Computed values

- ordered Sc$_{0.5}$In$_{0.5}$N (No. 59): revPBE0+SOC calculated energy band gap 3.65 eV
- BeBa$_{3}$N$_{2}$Se (No. 123): LAK average electron effective mass 0.45 m0
- zirconium sulfide (Zr$_{2}$S) (No. 194): HSE12 calculated energy band gap 0.00 eV
- Br₅IInNa₂Sb (P1, no. 1): DFT-PBEsol static dielectric constant κ 19.9
- lanthanum ruthenium gallium boride (LaRu$_{2}$Ga$_{2}$B) (No. 123): DFT-r2SCAN basal-plane resistivity due to electron-phonon scattering at 300 K 26.59 μΩ-cm, c-axis resistivity due to electron-phonon scattering at 300 K 26.69 μΩ-cm, total EPC strength λ 0.164, mean free path of electrons at 300 K 12.50 nm
- CaLaRu4P4 (Cmmm): DFT (LDA) ΔH$_{f}$ -1.03 eV/atom
- iron silicide (Fe$_{3}$Si) (No. 225), -0.8% uniaxial strain along [001]: HISS (remark: doubtful) strain-induced change in total energy -85.33 meV per atom, uniaxial stress (+ tensile, − compressive) 9.403 GPa
- Ag$_{2}$BaGeSSe$_{3}$ (No. 1), -2% uniaxial strain along [100]: DFT-r2SCAN lowest optical-branch frequency at the BZ center (negative for an imaginary mode) 35.64 cm-1
- MoCo intermetallic (No. 123), -1% biaxial strain in the (001) plane: BEEF-vdW calculated energy band gap 0.00 eV
- CaYIr$_{4}$ intermetallic (No. 216): DFT-r2SCAN ν$_{VRH}$ 0.329, isotropic aggregate V$_{P}$ 4.640 km/s, transverse elastic wave velocity in the polycrystal 2.343 km/s, Debye characteristic temperature from elastic data 299.5 K
- RbAgF2 (R-3m): DD-r2SCANH+SOC calculated energy band gap 6.78 eV
- magnesium silicide (MgSi$_{2}$) (No. 166): PET-OMAD-S (machine-learned potential) bulk modulus 68 GPa